First-principles data

a-InGaZnO4 at a low density of 4.75 g/cm³, O atom (bonded to 1 Ga and 2 Zn; 3.86 Å from the defect) at an O vacancy holding two H (charge +2; as one H on metal and a hydroxyl; the missing O was bonded to 2 In and 1 Ga; nearest metals Ga at 1.7 Å, In at 2.0 Å, In at 2.4 Å, Ga at 3.3 Å and Zn at 3.8 Å) by HSE06 on r2SCAN geometries (remark: such values missed their lab check; a learned potential made the glass) => oxygen-17 quadrupolar coupling C_Q 5.63 MHz